First-principles data

Crystal & Space group & Method & Remark & Result \\
\hline
CaCu2In3 & Cmcm & r²SCAN & - & stiffness matrix element C11 51.1 GPa; stiffness matrix element C12 47.1 GPa; stiffness matrix element C13 50.8 GPa; stiffness matrix element C22 99.7 GPa; stiffness matrix element C23 57.9 GPa; stiffness matrix element C33 115 GPa \\
Sr4SbI5 & C2/m, No. 12 & r2SCAN+rVV10 & - & stiffness matrix element C44 14.6 GPa; stiffness matrix element C55 6.2 GPa; stiffness matrix element C66 8.6 GPa; stiffness matrix element C15 2.9 GPa; stiffness matrix element C25 -1.9 GPa; stiffness matrix element C35 -3.7 GPa \\
Ti3Pd4P4 & Pm & r²SCAN & - & stiffness matrix element C44 69.1 GPa; stiffness matrix element C55 59.9 GPa; stiffness matrix element C66 88.9 GPa; stiffness matrix element C15 0.9 GPa; stiffness matrix element C25 -6.4 GPa; stiffness matrix element C35 5.6 GPa \\
MgTi2C & R-3m, No. 166 & r²SCAN & elastically unstable & stiffness matrix element C11 254 GPa; stiffness matrix element C12 62.3 GPa; stiffness matrix element C13 25.9 GPa; stiffness matrix element C33 187 GPa; stiffness matrix element C44 11.1 GPa; stiffness matrix element C14 45.2 GPa \\
barium fluoride & P-62m, No. 189 & r²SCAN & - & stiffness matrix element C11 108 GPa; stiffness matrix element C12 54.9 GPa; stiffness matrix element C13 46.5 GPa; stiffness matrix element C33 106 GPa; stiffness matrix element C44 26.9 GPa \\
BaAgAuF6 & C2, No. 5 & r²SCAN & - & stiffness matrix element C44 0.2 GPa; stiffness matrix element C55 11.6 GPa; stiffness matrix element C66 2.4 GPa; stiffness matrix element C15 1.8 GPa; stiffness matrix element C25 1.4 GPa; stiffness matrix element C35 0.1 GPa \\
Cu4PtO5 & P2/m, No. 10 & r²SCAN & - & stiffness matrix element C44 16.7 GPa; stiffness matrix element C55 102 GPa; stiffness matrix element C66 18.7 GPa; stiffness matrix element C15 1.4 GPa; stiffness matrix element C25 12.2 GPa; stiffness matrix element C35 -1.7 GPa \\
CaNi5As2 & Immm, No. 71 & r²SCAN & - & stiffness matrix element C11 190 GPa; stiffness matrix element C12 84.5 GPa; stiffness matrix element C13 102 GPa; stiffness matrix element C22 277 GPa; stiffness matrix element C23 83.9 GPa; stiffness matrix element C33 224 GPa \\
HoIrGe & Pnma, No. 62 & r²SCAN & - & stiffness matrix element C11 234 GPa; stiffness matrix element C12 75.1 GPa; stiffness matrix element C13 113 GPa; stiffness matrix element C22 250 GPa; stiffness matrix element C23 135 GPa; stiffness matrix element C33 227 GPa \\
(NH4)2SrFe(CN)6 & P21/c & r2SCAN+rVV10 & - & stiffness matrix element C44 8.1 GPa; stiffness matrix element C55 8.5 GPa; stiffness matrix element C66 16.7 GPa; stiffness matrix element C15 0.6 GPa; stiffness matrix element C25 -0.3 GPa; stiffness matrix element C35 2.0 GPa \\
CaLa2Se4 & P2/m, No. 10 & r2SCAN+rVV10 & - & stiffness matrix element C46 4.3 GPa \\
BaTa5O8 & P4/m, No. 83 & r²SCAN & - & stiffness matrix element C16 -12.0 GPa \\
MgPd5In4 & P4/mmm & r²SCAN & - & stiffness matrix element C11 144 GPa; stiffness matrix element C12 118 GPa; stiffness matrix element C13 116 GPa; stiffness matrix element C33 151 GPa; stiffness matrix element C44 59.7 GPa; stiffness matrix element C66 63.3 GPa \\
Zr2TiAgN & P4/mmm, No. 123 & r²SCAN & - & stiffness matrix element C11 305 GPa; stiffness matrix element C12 72.3 GPa; stiffness matrix element C13 90.0 GPa; stiffness matrix element C33 309 GPa; stiffness matrix element C44 69.4 GPa; stiffness matrix element C66 71.6 GPa \\
Hf4CoRu3 & Pmmm, No. 47 & r²SCAN & - & stiffness matrix element C11 368 GPa; stiffness matrix element C12 111 GPa; stiffness matrix element C13 110 GPa; stiffness matrix element C22 318 GPa; stiffness matrix element C23 142 GPa; stiffness matrix element C33 313 GPa \\
SrAg2SnSeS3 & P1, No. 1 & r2SCAN+rVV10 & - & stiffness matrix element C45 -0.2 GPa; stiffness matrix element C46 3.0 GPa; stiffness matrix element C56 -4.9 GPa \\